Relaxed structures from a DFT study of these cases:
- GaCl3 adsorbed on a full inhibitor layer of butanethiol (bound by BuSH → C4H9S* + ½ H2; 5.6 per nm²) on bare TiN(100)
- the reaction [C4H9S]* + GaCl3 → Cl* + [C4H9S]GaCl2 at a full inhibitor layer of butanethiol (bound by BuSH → C4H9S* + ½ H2; 5.6 per nm²) on bare TiN(100)
- the reaction GaCl3 → GaCl2* + Cl* at a full inhibitor layer of butanethiol (bound by BuSH → C4H9S* + ½ H2; 5.6 per nm²) on bare TiN(100)
- GaCl3 adsorbed on a full inhibitor layer of butanethiol (bound by BuSH → C4H9S* + ½ H2; 5.6 per nm²), less one molecule per cell, on bare TiN(100)
- the reaction [C4H9S]* + GaCl3 → Cl* + [C4H9S]GaCl2 at a full inhibitor layer of butanethiol (bound by BuSH → C4H9S* + ½ H2; 5.6 per nm²), less one molecule per cell, on bare TiN(100)
- the reaction GaCl3 → GaCl2* + Cl* at a full inhibitor layer of butanethiol (bound by BuSH → C4H9S* + ½ H2; 5.6 per nm²), less one molecule per cell, on bare TiN(100)

They can include metastable forms and reference structures, such as a clean host or a free molecule. Learned potentials proposed many of the starting structures, and made any amorphous part.

A slab (C36Cl3GaH81N80S9Ti80), relaxed in r2SCAN+rVV10 with the first 80 atoms held:
290
Lattice="13.3585 0 0 0 13.3585 0 0 0 30" pbc="T T F"
N 0 0 6
N 6.679 0 6
Ti 4.676 0.668 6
Ti 11.355 0.668 6
N 2.672 1.336 6
N 9.351 1.336 6
Ti 0.668 2.004 6
Ti 7.347 2.004 6
N 5.343 2.672 6
N 12.023 2.672 6
Ti 3.34 3.34 6
Ti 10.019 3.34 6
N 1.336 4.008 6
N 8.015 4.008 6
Ti 6.011 4.676 6
Ti 12.691 4.676 6
N 4.008 5.343 6
N 10.687 5.343 6
Ti 2.004 6.011 6
Ti 8.683 6.011 6
N 0 6.679 6
N 6.679 6.679 6
Ti 4.676 7.347 6
Ti 11.355 7.347 6
N 2.672 8.015 6
N 9.351 8.015 6
Ti 0.668 8.683 6
Ti 7.347 8.683 6
N 5.343 9.351 6
N 12.023 9.351 6
Ti 3.34 10.019 6
Ti 10.019 10.019 6
N 1.336 10.687 6
N 8.015 10.687 6
Ti 6.011 11.355 6
Ti 12.691 11.355 6
N 4.008 12.023 6
N 10.687 12.023 6
Ti 2.004 12.691 6
Ti 8.683 12.691 6
Ti 0 0 8.112
Ti 6.679 0 8.112
N 4.676 0.668 8.112
N 11.355 0.668 8.112
Ti 2.672 1.336 8.112
Ti 9.351 1.336 8.112
N 0.668 2.004 8.112
N 7.347 2.004 8.112
Ti 5.343 2.672 8.112
Ti 12.023 2.672 8.112
N 3.34 3.34 8.112
N 10.019 3.34 8.112
Ti 1.336 4.008 8.112
Ti 8.015 4.008 8.112
N 6.011 4.676 8.112
N 12.691 4.676 8.112
Ti 4.008 5.343 8.112
Ti 10.687 5.343 8.112
N 2.004 6.011 8.112
N 8.683 6.011 8.112
Ti 0 6.679 8.112
Ti 6.679 6.679 8.112
N 4.676 7.347 8.112
N 11.355 7.347 8.112
Ti 2.672 8.015 8.112
Ti 9.351 8.015 8.112
N 0.668 8.683 8.112
N 7.347 8.683 8.112
Ti 5.343 9.351 8.112
Ti 12.023 9.351 8.112
N 3.34 10.019 8.112
N 10.019 10.019 8.112
Ti 1.336 10.687 8.112
Ti 8.015 10.687 8.112
N 6.011 11.355 8.112
N 12.691 11.355 8.112
Ti 4.008 12.023 8.112
Ti 10.687 12.023 8.112
N 2.004 12.691 8.112
N 8.683 12.691 8.112
Ti 4.694 0.655 10.213
Ti 11.375 0.673 10.219
N 2.678 1.337 10.234
Ti 0.652 1.997 10.208
Ti 7.364 2.023 10.241
Ti 10.023 3.321 10.246
Ti 5.996 4.661 10.244
Ti 12.701 4.686 10.223
N 10.681 5.346 10.241
Ti 1.981 6.005 10.24
Ti 8.665 6.025 10.21
Ti 4.682 7.335 10.24
Ti 11.337 7.372 10.221
Ti 0.679 8.689 10.225
Ti 7.328 8.678 10.236
Ti 3.331 10 10.232
Ti 10.024 10.034 10.22
Ti 12.676 11.345 10.23
Ti 6.027 11.357 10.222
Ti 2.019 12.666 10.203
Ti 8.674 12.699 10.244
N 6.685 0.013 10.267
N 9.362 1.331 10.278
N 5.342 2.666 10.272
N 12.026 2.68 10.261
Ti 3.339 3.362 10.256
N 1.329 4.001 10.274
N 8.016 4.015 10.276
N 3.993 5.346 10.281
N 6.672 6.668 10.273
N 13.343 6.692 10.266
N 2.673 7.998 10.273
N 9.337 8.032 10.261
N 5.335 9.352 10.269
N 12.025 9.35 10.264
N 1.331 10.686 10.264
N 8.02 10.684 10.268
N 4.019 12.004 10.256
N 10.683 12.037 10.268
N 0.012 13.341 10.261
N 4.622 0.62 12.248
N 11.447 0.694 12.249
Ti 2.691 1.334 12.212
N 0.713 1.936 12.24
Ti 10.678 5.346 12.222
N 8.726 6.056 12.238
N 2.079 12.699 12.225
N 7.42 2.039 12.297
N 5.94 4.641 12.31
N 12.651 4.742 12.291
N 1.907 5.981 12.296
N 11.276 7.341 12.278
N 4.726 7.372 12.276
N 0.718 8.71 12.265
N 7.276 8.652 12.294
N 3.273 9.98 12.292
N 10.076 10.059 12.252
N 12.631 11.33 12.298
N 6.072 11.386 12.253
N 8.617 12.666 12.294
Ti 6.669 0.041 12.366
Ti 9.391 1.338 12.386
Ti 5.343 2.666 12.384
Ti 12.066 2.667 12.374
N 3.325 3.327 12.445
N 10.036 3.346 12.422
Ti 1.278 4.001 12.365
Ti 8.025 4.023 12.391
Ti 3.973 5.333 12.399
Ti 6.693 6.646 12.377
Ti 13.324 6.722 12.367
Ti 2.685 7.982 12.37
Ti 9.329 8.06 12.365
Ti 12.033 9.339 12.374
Ti 5.337 9.366 12.377
Ti 1.333 10.709 12.37
Ti 8.024 10.683 12.372
Ti 4.032 11.98 12.354
Ti 10.683 12.054 12.375
Ti 0.034 13.318 12.366
S 10.266 0.12 14.49
S 6.056 1.474 14.529
S 13.334 2.996 14.539
S 7.683 5.413 14.538
S 3.583 6.684 14.535
S 12.903 8.157 14.544
S 8.918 9.497 14.505
S 4.929 10.783 14.508
S 0.965 12.175 14.498
H 3.927 0.364 14.757
H 12.036 4.971 14.935
H 1.367 5.925 15.114
H 8.038 12.748 15.096
H 5.541 4.564 15.236
H 10.681 7.443 15.204
H 6.74 8.691 15.176
H 2.757 9.939 15.152
H 12.14 11.417 15.183
H 10.416 3.178 15.264
C 4.603 0.888 15.446
H 3.454 2.713 15.452
C 12.322 4.113 15.556
C 8.977 12.916 15.636
C 6.494 4.742 15.744
C 2.313 6.016 15.659
C 11.635 7.587 15.725
C 7.696 8.849 15.688
C 3.708 10.103 15.672
C 13.089 11.597 15.699
H 2.623 5.01 15.958
H 8.058 7.869 16.008
H 4.078 9.122 15.981
H 9.297 11.95 16.034
C 11.09 3.396 16.099
H 6.876 3.77 16.069
H 11.959 6.617 16.101
H 0.082 10.634 16.077
H 4.957 0.132 16.152
C 3.861 1.997 16.179
H 8.404 1.511 16.312
H 12.57 0.197 16.411
H 2.057 0.844 16.396
H 12.954 4.492 16.363
H 11.397 2.422 16.496
H 1.846 7.917 16.522
H 11.053 9.493 16.535
H 7.099 10.734 16.529
H 3.037 11.945 16.537
H 5.924 6.639 16.572
C 8.798 0.583 16.743
H 4.56 2.552 16.812
H 10.119 5.183 16.828
C 12.911 12.601 16.828
C 6.307 5.677 16.928
C 2.158 6.927 16.869
C 11.478 8.55 16.893
C 7.53 9.788 16.874
C 3.519 11.022 16.87
C 2.734 1.422 17.033
H 1.38 3.123 17.059
H 9.779 0.826 17.166
C 10.343 4.172 17.183
H 9.372 3.689 17.339
H 3.136 7.053 17.347
H 12.47 8.782 17.297
H 8.518 10.024 17.287
H 4.502 11.302 17.269
H 0.524 12.79 17.298
H 7.282 5.873 17.392
H 0.171 6.335 17.42
H 10.965 11.901 17.414
H 6.9 13.206 17.448
H 4.373 4.943 17.508
H 9.615 7.737 17.61
H 5.669 8.96 17.564
H 1.72 10.081 17.575
H 3.163 0.72 17.757
C 1.935 2.492 17.758
C 7.885 0.102 17.86
C 1.156 6.407 17.892
C 11.931 12.109 17.886
C 5.355 5.101 17.971
C 10.612 7.967 18.005
C 6.659 9.191 17.974
C 2.695 10.378 17.978
H 1.431 5.389 18.191
H 2.601 3.176 18.306
H 5.709 4.111 18.278
H 11.04 7.01 18.324
H 7.084 8.233 18.29
H 3.183 9.451 18.3
H 12.285 11.153 18.287
H 8.288 12.531 18.28
H 1.183 2.054 18.429
H 12.059 4.725 18.422
C 11.092 4.222 18.511
H 11.416 0.715 18.645
H 7.27 2.054 18.571
H 11.285 3.211 18.883
H 4.837 6.981 18.927
H 0.762 8.306 18.866
H 10.076 9.861 18.925
H 6.091 11.073 18.899
H 1.955 12.203 18.889
C 7.741 1.145 18.958
C 11.754 13.104 19.022
C 1.059 7.288 19.13
C 5.208 5.989 19.199
C 10.494 8.892 19.209
C 6.518 10.108 19.181
C 2.497 11.298 19.174
H 10.519 4.751 19.274
H 8.72 1.425 19.357
H 12.697 13.268 19.546
H 2.022 7.347 19.644
H 7.491 10.303 19.639
H 3.457 11.611 19.595
H 6.171 6.127 19.698
H 11.475 9.077 19.655
H 7.133 0.78 19.787
H 0.325 6.898 19.839
H 11.021 12.758 19.754
H 4.514 5.558 19.923
H 5.873 9.667 19.944
H 9.851 8.464 19.981
H 1.929 10.812 19.969
Cl 4.58 2.119 20.213
Ga 2.541 2.465 20.633
Cl 1.828 4.418 20.987
Cl 1.355 0.825 21.221

A slab (C36Cl3GaH81N80S9Ti80), relaxed in r2SCAN+rVV10 with the first 80 atoms held:
290
Lattice="13.3585 0 0 0 13.3585 0 0 0 30" pbc="T T F"
N 0 0 6
N 6.679 0 6
Ti 4.676 0.668 6
Ti 11.355 0.668 6
N 2.672 1.336 6
N 9.351 1.336 6
Ti 0.668 2.004 6
Ti 7.347 2.004 6
N 5.343 2.672 6
N 12.023 2.672 6
Ti 3.34 3.34 6
Ti 10.019 3.34 6
N 1.336 4.008 6
N 8.015 4.008 6
Ti 6.011 4.676 6
Ti 12.691 4.676 6
N 4.008 5.343 6
N 10.687 5.343 6
Ti 2.004 6.011 6
Ti 8.683 6.011 6
N 0 6.679 6
N 6.679 6.679 6
Ti 4.676 7.347 6
Ti 11.355 7.347 6
N 2.672 8.015 6
N 9.351 8.015 6
Ti 0.668 8.683 6
Ti 7.347 8.683 6
N 5.343 9.351 6
N 12.023 9.351 6
Ti 3.34 10.019 6
Ti 10.019 10.019 6
N 1.336 10.687 6
N 8.015 10.687 6
Ti 6.011 11.355 6
Ti 12.691 11.355 6
N 4.008 12.023 6
N 10.687 12.023 6
Ti 2.004 12.691 6
Ti 8.683 12.691 6
Ti 0 0 8.112
Ti 6.679 0 8.112
N 4.676 0.668 8.112
N 11.355 0.668 8.112
Ti 2.672 1.336 8.112
Ti 9.351 1.336 8.112
N 0.668 2.004 8.112
N 7.347 2.004 8.112
Ti 5.343 2.672 8.112
Ti 12.023 2.672 8.112
N 3.34 3.34 8.112
N 10.019 3.34 8.112
Ti 1.336 4.008 8.112
Ti 8.015 4.008 8.112
N 6.011 4.676 8.112
N 12.691 4.676 8.112
Ti 4.008 5.343 8.112
Ti 10.687 5.343 8.112
N 2.004 6.011 8.112
N 8.683 6.011 8.112
Ti 0 6.679 8.112
Ti 6.679 6.679 8.112
N 4.676 7.347 8.112
N 11.355 7.347 8.112
Ti 2.672 8.015 8.112
Ti 9.351 8.015 8.112
N 0.668 8.683 8.112
N 7.347 8.683 8.112
Ti 5.343 9.351 8.112
Ti 12.023 9.351 8.112
N 3.34 10.019 8.112
N 10.019 10.019 8.112
Ti 1.336 10.687 8.112
Ti 8.015 10.687 8.112
N 6.011 11.355 8.112
N 12.691 11.355 8.112
Ti 4.008 12.023 8.112
Ti 10.687 12.023 8.112
N 2.004 12.691 8.112
N 8.683 12.691 8.112
Ti 4.694 0.656 10.212
Ti 11.373 0.671 10.222
N 2.677 1.336 10.233
Ti 0.653 1.998 10.21
Ti 7.363 2.023 10.243
Ti 10.023 3.322 10.248
Ti 5.996 4.661 10.244
Ti 12.7 4.685 10.223
N 10.681 5.347 10.241
Ti 1.982 6.005 10.241
Ti 8.665 6.024 10.213
Ti 4.681 7.335 10.241
Ti 11.338 7.373 10.222
Ti 0.677 8.69 10.225
Ti 7.33 8.678 10.237
Ti 3.333 10.001 10.232
Ti 10.024 10.033 10.225
Ti 12.677 11.345 10.232
Ti 6.028 11.356 10.225
Ti 2.017 12.666 10.203
Ti 8.676 12.7 10.245
N 6.686 0.011 10.268
N 9.361 1.332 10.28
N 5.342 2.667 10.271
N 12.025 2.68 10.262
Ti 3.338 3.361 10.255
N 1.329 4.002 10.273
N 8.016 4.015 10.277
N 3.993 5.346 10.281
N 6.671 6.669 10.272
N 13.344 6.692 10.266
N 2.672 8 10.273
N 9.338 8.031 10.263
N 5.336 9.352 10.27
N 12.024 9.352 10.266
N 1.331 10.685 10.264
N 8.02 10.684 10.27
N 4.019 12.005 10.256
N 10.683 12.036 10.27
N 0.011 13.343 10.261
N 4.622 0.619 12.244
Ti 2.692 1.333 12.212
N 0.712 1.935 12.242
Ti 10.678 5.347 12.222
N 8.725 6.054 12.246
N 2.079 12.699 12.221
N 11.444 0.695 12.256
N 7.42 2.039 12.298
N 5.939 4.641 12.305
N 12.652 4.744 12.285
N 1.908 5.982 12.296
N 11.279 7.341 12.283
N 4.723 7.371 12.278
N 0.718 8.71 12.261
N 7.276 8.652 12.293
N 3.274 9.98 12.293
N 10.076 10.059 12.259
N 12.632 11.331 12.299
N 6.072 11.385 12.257
N 8.621 12.668 12.298
Ti 6.667 0.04 12.367
Ti 9.389 1.336 12.391
Ti 5.345 2.667 12.38
Ti 12.062 2.667 12.373
N 3.323 3.328 12.443
N 10.037 3.347 12.427
Ti 1.278 3.999 12.366
Ti 8.022 4.024 12.391
Ti 3.97 5.337 12.4
Ti 6.691 6.646 12.374
Ti 13.325 6.725 12.365
Ti 2.685 7.983 12.372
Ti 9.329 8.056 12.371
Ti 12.031 9.341 12.378
Ti 5.336 9.367 12.379
Ti 1.332 10.708 12.37
Ti 8.026 10.678 12.373
Ti 4.033 11.979 12.356
Ti 10.684 12.059 12.381
Ti 0.036 13.319 12.367
S 10.265 0.112 14.518
S 6.044 1.475 14.52
S 13.329 3.017 14.533
S 7.647 5.402 14.544
S 3.577 6.702 14.54
S 12.931 8.196 14.549
S 8.924 9.458 14.513
S 4.929 10.786 14.516
S 0.982 12.188 14.49
H 3.894 0.404 14.719
H 12.029 5.006 14.851
H 8.074 12.6 15.027
H 1.367 5.946 15.144
H 5.474 4.6 15.207
H 6.756 8.614 15.171
H 2.754 9.951 15.167
H 12.157 11.483 15.232
H 10.742 7.467 15.289
C 4.569 0.919 15.417
H 3.452 2.766 15.405
H 10.51 3.093 15.482
C 12.365 4.197 15.515
C 8.969 12.834 15.616
C 6.427 4.738 15.726
C 2.319 6.03 15.679
C 7.706 8.788 15.688
C 3.706 10.112 15.685
C 13.119 11.655 15.725
C 11.704 7.645 15.781
H 6.773 3.747 16.031
H 2.633 5.021 15.965
H 8.083 7.813 16.007
H 4.075 9.131 15.995
H 9.33 11.89 16.032
H 4.894 0.159 16.131
C 3.833 2.04 16.137
H 0.104 10.696 16.118
H 8.285 1.401 16.235
C 11.187 3.539 16.219
H 12.06 6.694 16.178
H 1.999 0.947 16.289
H 13.038 4.644 16.253
H 12.674 0.291 16.386
H 9.942 5.285 16.477
H 11.128 9.576 16.532
H 7.061 10.652 16.529
H 3.048 11.962 16.55
H 5.858 6.617 16.589
H 1.808 7.905 16.577
C 8.63 0.476 16.708
H 4.53 2.582 16.783
H 11.564 2.71 16.831
C 12.989 12.696 16.827
C 6.257 5.655 16.927
C 2.179 6.928 16.902
C 11.553 8.644 16.92
C 7.516 9.72 16.876
C 3.523 11.034 16.882
C 2.681 1.477 16.961
H 6.738 12.883 17.033
H 1.471 3.265 17.056
C 10.43 4.528 17.099
H 9.533 0.722 17.279
H 3.174 7.097 17.332
H 12.547 8.889 17.314
H 8.497 9.981 17.291
H 4.508 11.306 17.282
H 0.614 12.868 17.277
H 8.617 3.347 17.356
H 7.239 5.861 17.371
H 4.344 4.894 17.547
H 11.032 12.075 17.463
H 0.256 6.218 17.568
H 5.673 8.85 17.563
H 1.707 10.125 17.591
C 7.547 13.305 17.641
H 3.08 0.728 17.655
C 1.91 2.531 17.736
H 11.144 5.057 17.738
H 9.698 7.837 17.662
C 12.01 12.276 17.915
H 6.547 1.831 17.98
C 9.38 3.844 17.959
C 5.335 5.06 17.986
C 1.262 6.357 17.979
C 6.659 9.098 17.973
C 2.693 10.395 17.989
C 10.686 8.107 18.054
H 7.949 12.472 18.228
H 1.093 2.083 18.305
H 5.708 4.071 18.277
H 1.612 5.36 18.268
H 7.106 8.147 18.283
H 3.162 9.452 18.294
H 2.558 3.063 18.44
H 11.124 7.179 18.438
H 12.341 11.328 18.355
H 9.825 3.019 18.546
H 11.548 0.927 18.583
C 6.985 1.016 18.565
H 8.855 4.544 18.615
H 10.133 10.051 18.853
H 6.039 10.954 18.918
H 2.027 12.232 18.936
H 4.831 6.93 18.972
H 0.799 8.238 18.961
C 11.869 13.329 19.006
H 6.205 0.617 19.217
H 7.763 1.443 19.202
C 5.209 5.936 19.226
C 1.176 7.244 19.215
C 10.538 9.098 19.201
C 6.499 10.001 19.189
C 2.528 11.298 19.204
H 12.823 0.146 19.51
H 7.469 10.221 19.642
H 3.5 11.556 19.632
H 6.179 6.07 19.712
H 2.161 7.374 19.673
H 11.506 9.303 19.665
H 11.139 13.037 19.764
Cl 12.548 3.759 19.857
H 4.527 5.496 19.957
H 0.51 6.813 19.965
H 9.873 8.712 19.977
H 5.873 9.532 19.952
H 1.937 10.815 19.984
Ga 10.57 3.918 20.588
Cl 9.798 5.846 20.979
Cl 9.629 2.231 21.437

A slab (C36H81N80S9Ti80), relaxed in r2SCAN+rVV10 with the first 80 atoms held:
286
Lattice="13.3585 0 0 0 13.3585 0 0 0 27.5" pbc="T T F"
N 0 0 6
N 6.679 0 6
Ti 4.676 0.668 6
Ti 11.355 0.668 6
N 2.672 1.336 6
N 9.351 1.336 6
Ti 0.668 2.004 6
Ti 7.347 2.004 6
N 5.343 2.672 6
N 12.023 2.672 6
Ti 3.34 3.34 6
Ti 10.019 3.34 6
N 1.336 4.008 6
N 8.015 4.008 6
Ti 6.011 4.676 6
Ti 12.691 4.676 6
N 4.008 5.343 6
N 10.687 5.343 6
Ti 2.004 6.011 6
Ti 8.683 6.011 6
N 0 6.679 6
N 6.679 6.679 6
Ti 4.676 7.347 6
Ti 11.355 7.347 6
N 2.672 8.015 6
N 9.351 8.015 6
Ti 0.668 8.683 6
Ti 7.347 8.683 6
N 5.343 9.351 6
N 12.023 9.351 6
Ti 3.34 10.019 6
Ti 10.019 10.019 6
N 1.336 10.687 6
N 8.015 10.687 6
Ti 6.011 11.355 6
Ti 12.691 11.355 6
N 4.008 12.023 6
N 10.687 12.023 6
Ti 2.004 12.691 6
Ti 8.683 12.691 6
Ti 0 0 8.112
Ti 6.679 0 8.112
N 4.676 0.668 8.112
N 11.355 0.668 8.112
Ti 2.672 1.336 8.112
Ti 9.351 1.336 8.112
N 0.668 2.004 8.112
N 7.347 2.004 8.112
Ti 5.343 2.672 8.112
Ti 12.023 2.672 8.112
N 3.34 3.34 8.112
N 10.019 3.34 8.112
Ti 1.336 4.008 8.112
Ti 8.015 4.008 8.112
N 6.011 4.676 8.112
N 12.691 4.676 8.112
Ti 4.008 5.343 8.112
Ti 10.687 5.343 8.112
N 2.004 6.011 8.112
N 8.683 6.011 8.112
Ti 0 6.679 8.112
Ti 6.679 6.679 8.112
N 4.676 7.347 8.112
N 11.355 7.347 8.112
Ti 2.672 8.015 8.112
Ti 9.351 8.015 8.112
N 0.668 8.683 8.112
N 7.347 8.683 8.112
Ti 5.343 9.351 8.112
Ti 12.023 9.351 8.112
N 3.34 10.019 8.112
N 10.019 10.019 8.112
Ti 1.336 10.687 8.112
Ti 8.015 10.687 8.112
N 6.011 11.355 8.112
N 12.691 11.355 8.112
Ti 4.008 12.023 8.112
Ti 10.687 12.023 8.112
N 2.004 12.691 8.112
N 8.683 12.691 8.112
Ti 4.694 0.654 10.21
Ti 11.374 0.672 10.219
N 2.677 1.336 10.232
Ti 0.652 1.997 10.208
Ti 7.364 2.022 10.241
Ti 10.023 3.32 10.246
Ti 5.996 4.662 10.242
Ti 12.701 4.686 10.221
N 10.681 5.346 10.24
Ti 1.98 6.004 10.239
Ti 8.665 6.024 10.21
Ti 4.682 7.335 10.238
Ti 11.338 7.372 10.22
Ti 0.678 8.69 10.222
Ti 7.329 8.677 10.235
Ti 3.331 10 10.23
Ti 10.025 10.034 10.221
Ti 12.676 11.345 10.23
Ti 6.028 11.357 10.221
Ti 2.018 12.666 10.201
Ti 8.675 12.7 10.244
N 6.686 0.012 10.268
N 9.362 1.331 10.28
N 5.342 2.666 10.271
N 12.026 2.68 10.261
Ti 3.338 3.361 10.253
N 1.329 4.001 10.275
N 8.016 4.015 10.277
N 3.993 5.346 10.281
N 6.672 6.668 10.273
N 13.344 6.692 10.266
N 2.673 7.998 10.273
N 9.338 8.032 10.261
N 5.336 9.352 10.269
N 12.025 9.351 10.265
N 1.331 10.686 10.264
N 8.021 10.683 10.27
N 4.019 12.004 10.255
N 10.683 12.037 10.269
N 0.011 13.342 10.26
N 4.621 0.619 12.242
Ti 2.691 1.333 12.211
N 0.712 1.934 12.24
Ti 10.678 5.347 12.223
N 8.726 6.055 12.242
N 2.079 12.698 12.219
N 11.444 0.695 12.253
N 7.419 2.038 12.297
N 5.938 4.64 12.305
N 12.651 4.744 12.286
N 1.907 5.981 12.296
N 11.278 7.341 12.281
N 4.725 7.372 12.274
N 0.719 8.71 12.26
N 7.276 8.652 12.292
N 3.274 9.98 12.292
N 10.076 10.059 12.256
N 12.632 11.33 12.298
N 6.073 11.385 12.254
N 8.621 12.667 12.297
Ti 6.666 0.04 12.367
Ti 9.39 1.335 12.392
Ti 5.343 2.667 12.383
Ti 12.062 2.666 12.373
N 3.324 3.327 12.442
N 10.037 3.347 12.425
Ti 1.277 3.998 12.37
Ti 8.024 4.022 12.392
Ti 3.97 5.336 12.399
Ti 6.692 6.645 12.379
Ti 13.325 6.725 12.366
Ti 2.685 7.982 12.373
Ti 9.33 8.056 12.368
Ti 12.031 9.341 12.378
Ti 5.336 9.367 12.379
Ti 1.332 10.708 12.37
Ti 8.027 10.677 12.373
Ti 4.032 11.979 12.354
Ti 10.684 12.058 12.381
Ti 0.035 13.319 12.365
S 10.267 0.113 14.515
S 6.04 1.472 14.519
S 13.328 3.009 14.529
S 7.658 5.4 14.539
S 3.581 6.707 14.533
S 12.927 8.186 14.545
S 8.923 9.459 14.508
S 4.929 10.79 14.511
S 0.981 12.185 14.488
H 3.89 0.397 14.719
H 12.006 4.978 14.869
H 8.076 12.602 15.019
H 1.372 5.952 15.137
H 5.489 4.588 15.199
H 6.752 8.616 15.155
H 2.753 9.959 15.159
H 12.157 11.47 15.221
H 10.734 7.45 15.265
C 4.562 0.919 15.415
H 3.447 2.765 15.383
H 10.498 3.103 15.546
C 12.368 4.179 15.529
C 8.969 12.836 15.61
C 6.441 4.734 15.72
C 2.324 6.04 15.672
C 7.701 8.788 15.677
C 3.704 10.12 15.678
C 13.118 11.643 15.717
C 11.693 7.628 15.765
H 6.795 3.747 16.029
H 2.639 5.033 15.962
H 8.075 7.812 15.996
H 4.071 9.139 15.99
H 9.329 11.892 16.026
H 4.888 0.165 16.135
C 3.825 2.046 16.123
H 0.103 10.682 16.106
H 8.284 1.404 16.233
H 13.055 4.64 16.245
H 12.046 6.675 16.159
H 1.98 0.97 16.289
C 11.214 3.514 16.267
H 12.664 0.272 16.39
H 11.108 9.554 16.524
H 7.054 10.653 16.516
H 3.042 11.969 16.541
H 10.075 5.304 16.626
H 5.873 6.615 16.578
H 1.812 7.919 16.56
C 8.63 0.478 16.702
H 4.523 2.594 16.763
H 11.601 2.659 16.834
C 12.984 12.677 16.825
C 6.266 5.652 16.918
C 2.184 6.944 16.89
C 11.534 8.622 16.908
C 7.508 9.72 16.864
C 3.522 11.044 16.874
C 2.67 1.499 16.954
H 1.492 3.307 17.025
H 6.74 12.877 17.024
C 10.512 4.487 17.21
H 9.53 0.728 17.274
H 3.179 7.116 17.318
H 12.526 8.866 17.307
H 8.487 9.981 17.281
H 4.507 11.321 17.27
H 0.61 12.851 17.273
H 8.655 3.39 17.408
H 7.247 5.849 17.368
H 4.347 4.894 17.526
H 5.662 8.853 17.548
H 11.028 12.056 17.465
H 0.261 6.243 17.559
H 9.674 7.817 17.64
H 1.712 10.13 17.592
C 7.547 13.302 17.633
H 3.063 0.755 17.656
C 1.916 2.576 17.716
H 11.259 4.939 17.874
C 12.01 12.246 17.913
H 6.539 1.824 17.968
C 9.425 3.827 18.046
C 5.335 5.061 17.972
C 1.267 6.38 17.97
C 10.663 8.075 18.036
C 6.648 9.1 17.959
C 2.698 10.404 17.985
H 7.95 12.469 18.22
H 1.09 2.151 18.293
H 5.706 4.073 18.269
H 1.618 5.385 18.262
H 7.091 8.148 18.269
H 3.172 9.463 18.289
H 12.34 11.292 18.338
H 2.575 3.106 18.41
H 11.096 7.139 18.402
H 11.563 0.89 18.611
C 6.976 1.011 18.554
H 9.836 3.025 18.663
H 8.941 4.545 18.712
H 4.821 6.934 18.945
H 0.807 8.267 18.943
H 10.107 10.007 18.864
H 6.029 10.957 18.901
H 2.029 12.24 18.931
C 11.883 13.285 19.018
H 6.195 0.608 19.203
H 7.751 1.444 19.191
C 5.2 5.943 19.206
C 1.188 7.275 19.2
C 10.522 9.052 19.196
C 6.487 10.003 19.174
C 2.536 11.31 19.198
H 12.843 0.084 19.518
H 7.456 10.223 19.628
H 3.509 11.573 19.62
H 6.168 6.083 19.694
H 2.174 7.41 19.651
H 11.494 9.259 19.651
H 11.157 12.984 19.776
H 4.517 5.505 19.937
H 5.859 9.537 19.937
H 0.528 6.851 19.96
H 9.867 8.654 19.975
H 1.951 10.826 19.983
